First-principles data

LaHCl2 (No. 194), neutral vacancy on the La sublattice, simulation box of 32 atoms by optB88-vdW => total magnetic moment per cell 1 μ_B, largest single-site spin moment (m_max) 0.571 μ_B